First-principles data

Formula & Symmetry & System & Method & Remark & Result \\
\hline
AgPd$_{11}$Cu$_4$B$_2$ & Pm & closely spaced impurity pair & r2SCAN+rVV10 & doubtful: the cells may differ in a second way, such as a distortion that only some of them made, so their differences needn't come from the stated change & DOS near E$_F$ (about ±0.4 eV) 0.422 states/eV per atom; pair interaction energy E$_{int}$ (negative values indicate attraction) -0.296 eV \\
Ti2FeRh2CuAl2 & P-4m2 & neutral Ti-on-Fe antisite, 32-atom cell & r2SCAN & doubtful & DOS near E$_F$ (about ±0.4 eV) 0.445 states/eV per atom; degree of spin polarisation around E$_F$ 13.09 %; total spin magnetic moment of the cell 3.604 Bohr magnetons; largest local magnetic moment (spin contribution) 1.629 Bohr magnetons \\
Ti$_5$Mo$_5$Ge$_3$Si$_3$ & Cm & Hf on the Ti site (next to 2 Ge, 2 Mo, 3 Si and 4 Ti), site fraction 1/10 & HSE12s & - & DOS near E$_F$ (about ±0.4 eV) 0.405 states/eV per atom \\
TaNb$_6$ & I4/mmm & - & OFR2 & - & DOS near E$_F$ (about ±0.4 eV) 1.437 states/eV per atom \\
Sr2Rh5Zn5 & Pmmm & - & PBEsol & - & DOS near E$_F$ (about ±0.4 eV) 0.632 states/eV per atom \\
Ta2Ti3WMo10 & Pmmm & - & MS1 & - & DOS near E$_F$ (about ±0.4 eV) 0.814 states/eV per atom \\
Ti7C3N4 & R-3m & Zr substituting for Ti (site 2 of 4), 4.76% Zr & PBEsol & - & DOS near E$_F$ (about ±0.4 eV) 0.323 states/eV per atom \\
Mg$_{14}$InSn & P4/mmm & neutral interstitial N atom, 32-atom simulation cell & r2SCAN & - & DOS near E$_F$ (about ±0.4 eV) 0.373 states/eV per atom \\
La$_2$CuIn$_7$ & P4mm & neutral In vacancy (site 2 of 5), 30-atom simulation cell & PBEsol & - & DOS near E$_F$ (about ±0.4 eV) 0.411 states/eV per atom \\
MgPtPd$_4$ & Cmmm & - & HSE06 & - & DOS near E$_F$ (about ±0.4 eV) 0.660 states/eV per atom \\
RuCo & P3m1 & Ir substituting for Co (site 3 of 5), 20% Ir & PBEsol & - & DOS near E$_F$ (about ±0.4 eV) 1.076 states/eV per atom; degree of spin polarisation around E$_F$ -5.92 %; total spin magnetic moment of the cell 4.817 Bohr magnetons; largest local magnetic moment (spin contribution) 1.461 Bohr magnetons \\
211 MAX phase V$_2$AlC & - & Mo on the Al site, site fraction 1/8 & r2SCAN & - & DOS near E$_F$ (about ±0.4 eV) 0.551 states/eV per atom \\
Ti3VC2N2 & Cm & - & r2SCAN & - & DOS near E$_F$ (about ±0.4 eV) 0.407 states/eV per atom \\
AuCu$_2$ & I4/mmm & - & HSE06 & - & DOS near E$_F$ (about ±0.4 eV) 0.231 states/eV per atom \\
Ta$_2$V$_3$W & R-3m & neutral interstitial O atom, 24-atom simulation cell & LDA+U & doubtful: the average over energy may be far from the value at the Fermi level itself, and can even change the other way & DOS near E$_F$ (about ±0.4 eV) 0.665 states/eV per atom \\
monoclinic V$_6$C$_5$ & C2/m & - & PBEsol & - & DOS near E$_F$ (about ±0.4 eV) 0.469 states/eV per atom; arithmetic mean of the Voigt and Reuss shear moduli 189.6 GPa; Young's modulus (Voigt–Reuss–Hill average) 455.9 GPa; Poisson's ratio ν$_H$ in the Hill approximation 0.203; speed of sound (longitudinal, polycrystalline) 9.348 km s⁻¹; v$_t$ (polycrystal) 5.709 km s⁻¹ \\